First-principles data

Au3 Fr1 Se2 in P-3m1, #164, point defect Mg_{Au}, sublattice concentration 1/18 / vdW-DF2 / calculated width of the largest electronic gap close to E_F: 1.920 eV / calculated gap between the highest occupied and lowest unoccupied levels: 0.000 eV
Cu2 In1 Sn1 in Pmmn, #59, (001) surface plane, t_film = 21.3 Å / LDA / DOS near E_F (about ±0.2 eV): 0.383 states/eV per atom
Ir11 Pd1 Ta4 in Amm2, #38, small pair separation / mBEEF / DOS near E_F (about ±0.4 eV): 0.389 states/eV per atom
La1 Ni4 Si1 in Cmmm, #65, point defect Zr_{La}, sublattice concentration 1/6 / r²SCAN+rVV10+SOC / DOS near E_F (about ±0.4 eV): 0.614 states/eV per atom
Pt8 Ru1 in I4/mmm, #139, (110) surface plane, t_film = 5.9 Å / GAM / work function Φ: 5.36 eV
In4SiCS2 in I-42m / LDA / longitudinal wave velocity of the polycrystalline aggregate: 4.708 km/s / polycrystalline shear wave velocity: 2.473 km/s / elastic-constant Debye temperature T_D: 289.0 K
Fe2SiGe7As3P5 in P1 / r²SCAN / density: 5.303 g/cm³ / mean nearest-neighbor separation: 2.332 Å / lattice parameter a: 6.270 Å / lattice parameter b: 6.483 Å / cell length c: 8.842 Å / mean interatomic distance between silicon and its 4 nearest neighbouring atoms: 2.365 Å
Cu2 La1 O4 Y1 in P-3m1, #164, (11-20) surface plane, t_film = 5.5 Å / GGA-PBEsol / VBM depth below vacuum: 3.47 eV
FeIr8 in I4/mmm, (110) surface, 11.4 Å film / GGA-PBEsol / magnetization M: 0.19 μB per atom
Ir1 Ru1 Sc1 Zr1 in F-43m, #216, (110) surface plane, t_film = 4.5 Å / optB88-vdW / DOS near E_F (about ±0.2 eV): 0.474 states/eV per atom
Pd7In in I4/mmm, (100) surface, 7.8 Å film / r²SCAN / mean nearest-neighbor separation: 2.746 Å / slab thickness between the outermost nuclei: 6.048 Å / min. internuclear distance: 2.723 Å
Ca1 Se8 Y6 in Fm-3m, #225, point defect V_{Se} (q = 0) (6-fold site), 60-atom supercell, referenced to the pure elements / r²SCAN+SOC (remark: doubtful) / E_f: 4.17 eV
Ba1 O6 Sc1 Sr1 Ti1 in F-43m, #216 / vdW-DF-cx / enthalpy of formation: -3.36 eV/atom
Cd2 Mg2 Se1 Te3 in C2, #5, point defect V_{Te} (q = 0) (site 1 of 3), calculated in a cell of 32 atoms / HSE / calculated width of the largest electronic gap close to E_F: 2.105 eV / calculated gap between the highest occupied and lowest unoccupied levels: 2.105 eV
Cl1 Cs2 O1 Rb1 in Cmcm, #63, point defect F_{O}, sublattice concentration 1/6 / HSE / calculated width of the largest electronic gap close to E_F: 1.739 eV / maximum spin magnetic moment on a single atom: 0.006 Bohr magnetons
Au3 Ga1 Mg4 in P4/mmm, #123, (110) surface plane, t_film = 9.3 Å / LDA (remark: doubtful: it includes the strain energy of another functional's geometry) / specific surface energy: 1.11 J m⁻²